Computed values

[r2SCAN] omeiite (OsAs2) [Pnnm], neutral As-on-Os antisite, 24-atom cell: average outward breathing displacement of the defect's nearest neighbours = 0.113 Å, maximum atomic displacement in the host lattice = 0.161 Å
[r2SCAN] Na₂SrCdSb₂ [Pmc2₁], point defect V_Sb (q = 0) (next to 2 Cd, 6 Na and 1 Sr), 24-atom supercell: average outward breathing displacement of the defect's nearest neighbours = -0.013 Å, maximum atomic displacement in the host lattice = 0.377 Å
[PBEsol] In₄Ga₃AlN₈ [P-4], point defect V_Ga (q = 0) (site 2 of 2), 32-atom supercell: average outward breathing displacement of the defect's nearest neighbours = 0.358 Å, maximum atomic displacement in the host lattice = 0.358 Å
[PBEsol] GaAlPN [Pmm2], point defect Ga_Al (q = 0), 32-atom supercell: average outward breathing displacement of the defect's nearest neighbours = 0.038 Å, maximum atomic displacement in the host lattice = 0.041 Å
[PBEsol] Ta₂Nb₃N₅ [P-6m2], point defect V_Nb (q = 0) (site 1 of 2), 40-atom supercell: average outward breathing displacement of the defect's nearest neighbours = 0.077 Å, maximum atomic displacement in the host lattice = 0.154 Å
[PBE+D3(BJ)] indium monosulfide (InS) [R3m], point defect V_In (q = 0) (site 1 of 2), 28-atom supercell: average outward breathing displacement of the defect's nearest neighbours = 0.282 Å, maximum atomic displacement in the host lattice = 1.577 Å
[PBE] Zr3TiN4 [Pmmm], neutral Ti vacancy, 32-atom cell: average outward breathing displacement of the defect's nearest neighbours = 0.103 Å, maximum atomic displacement in the host lattice = 0.135 Å
[PBEsol] ScIn₂AlO₆ [R3], point defect Sc_In (q = 0) (site 1 of 2), 40-atom supercell: average outward breathing displacement of the defect's nearest neighbours = -0.046 Å, maximum atomic displacement in the host lattice = 0.062 Å
[PBEsol] niobium digermanide (NbGe₂) [P3₂12], point defect V_Nb (q = 0), 27-atom supercell: average outward breathing displacement of the defect's nearest neighbours = -0.048 Å, maximum atomic displacement in the host lattice = 0.131 Å
[PBEsol] Li₃Au [Fm-3m], point defect Au_Li (q = 0) (next to 4 Au and 4 Li), 32-atom supercell: average outward breathing displacement of the defect's nearest neighbours = 0.036 Å, maximum atomic displacement in the host lattice = 0.091 Å
[PBE+D3(BJ)] Pt₄Se₅Te₃ [P3m1], point defect Te_Pt (q = 0) (site 1 of 4), 36-atom supercell: average outward breathing displacement of the defect's nearest neighbours = 0.238 Å, maximum atomic displacement in the host lattice = 0.314 Å
[PBEsol] w-boron nitride [P6₃mc], point defect V_N (q = 0), biaxially strained by +1.5% in the (0001) plane, cell of 36 atoms: average outward breathing displacement of the defect's nearest neighbours = 0.055 Å, maximum atomic displacement in the host lattice = 0.065 Å